- C$_{12}$H$_{14}$N$_4$O$_6$ (P$\bar{1}$): r²SCAN+rVV10 V/N 9 Å^3/atom
- BaLi$_2$CsCl$_5$ (P4/mmm): r²SCAN+rVV10 shifted to the HSE06 gap direct-transition absorption onset at α = 1 × 10⁴ cm⁻¹ 6.50 eV, theoretical onset energy in excess of the band gap E$_g$ 0.15 eV, direct-transition absorption onset at α = 10 × 10⁴ cm⁻¹ 7.49 eV, linear absorption coefficient (direct transitions, 589 nm) 0.00 per μm, maximum theoretical PV efficiency for a 0.5-micrometer-thick absorber (direct absorption only) 0.0 %
- lanthanum gallium germanate (P321): r²SCAN shifted to the HSE06 gap direct-transition absorption onset at α = 1 × 10⁴ cm⁻¹ 5.34 eV, theoretical onset energy in excess of the band gap E$_g$ 0.11 eV, direct-transition absorption onset at α = 10 × 10⁴ cm⁻¹ 5.95 eV, linear absorption coefficient (direct transitions, 589 nm) 0.00 per μm, maximum theoretical PV efficiency for a 0.5-micrometer-thick absorber (direct absorption only) 0.0 %
- ZrNi4Sn (F-43m): r²SCAN occupation n_4d per Zr atom 3.2, occupied Zr 4d band center relative to the Fermi level -2.98 eV, occupation n_3d per Ni atom 8.8, occupied Ni 3d band center relative to the Fermi level -2.05 eV, occupation n_5s per Sn atom 1.4, occupied Sn 5s band center relative to the Fermi level -8.69 eV
- Sr2Zn3Al4Si (P-4m2): r²SCAN theoretical density 4.12 g cm⁻³
- Al$_4$AgPd$_3$Ca$_2$ (P$\bar{4}$m2): r²SCAN imaginary part of the interband dielectric function at 0.5 eV 128, imaginary part of the interband dielectric function at 0.75 eV 68, imaginary part of the interband dielectric function at 1 eV 34, imaginary part of the interband dielectric function at 1.25 eV 21, imaginary part of the interband dielectric function at 1.5 eV 15, imaginary part of the interband dielectric function at 2 eV 8.1
- CsPb(HF2)3 (R-3): r²SCAN shifted to the HSE06 gap with spin–orbit coupling direct-transition absorption onset at α = 1 × 10⁴ cm⁻¹ 5.87 eV, theoretical onset energy in excess of the band gap E$_g$ 0.03 eV, direct-transition absorption onset at α = 10 × 10⁴ cm⁻¹ 5.96 eV, linear absorption coefficient (direct transitions, 589 nm) 0.00 per μm, maximum theoretical PV efficiency for a 0.5-micrometer-thick absorber (direct absorption only) 0.0 %
- RbSbF$_5$ (P1): r²SCAN first-neighbor distance r(Sb–F) 1.89 angstrom, first-neighbor distance r(Rb–F) 2.75 angstrom
- C16H24N6O22 (P-1): r²SCAN+rVV10 shifted to the HSE06 gap direct-transition absorption onset at α = 1 × 10⁴ cm⁻¹ 3.96 eV, theoretical onset energy in excess of the band gap E$_g$ 0.02 eV, direct-transition absorption onset at α = 10 × 10⁴ cm⁻¹ 4.55 eV, linear absorption coefficient (direct transitions, 589 nm) 0.00 per μm, maximum theoretical PV efficiency for a 0.5-micrometer-thick absorber (direct absorption only) 0.0 %
- Au$_2$Ag$_6$Pd$_3$ (P$\bar{1}$): r²SCAN formation energy per atom -0.1 eV/atom
- AgPdSrBa (F$\bar{4}$3m): r²SCAN 400–700 nm absorption cross section per volume of a sphere in water in the small-particle limit 21 μm²/μm³, 700–1350 nm absorption cross section per volume of a sphere in water in the small-particle limit 10 μm²/μm³
- KCsSeS (P3m1): r²SCAN with spin–orbit coupling spin splitting of the valence band 0.00 meV, spin splitting Δ$_{CB}$ 0.00 meV
- SnSr$_2$As$_2$ (P4/mbm): r²SCAN+rVV10 dip position in the reflection spectrum 400 nm, dip reflectivity R$_{dip}$ 36 %
- Ta$_4$BSe$_5$ (C2/m): r²SCAN first-neighbor distance r(Ta–B) 2.15 angstrom, first-neighbor distance r(Ta–Se) 2.56 angstrom
- ZrAm4O10 (R-3m): r²SCAN theoretical E$_g$ (with SOC) 0.00 eV
- URh2Tl2Se6 (C2/m): r²SCAN+rVV10 first-neighbor distance r(Rh–Se) 2.52 angstrom, first-neighbor distance r(U–Se) 2.79 angstrom, first-neighbor distance r(Tl–Se) 3.23 angstrom